* ZnInGaTe2Se2 [C2]: r²SCAN+rVV10 rms displacement at 298 K (Ga, a) 0.111 Å, rms displacement at 298 K (Ga, b) 0.106 Å, rms displacement at 298 K (Ga, c) 0.121 Å, rms displacement at 298 K (Te, a) 0.110 Å, rms displacement at 298 K (Te, b) 0.114 Å, rms displacement at 298 K (Te, c) 0.110 Å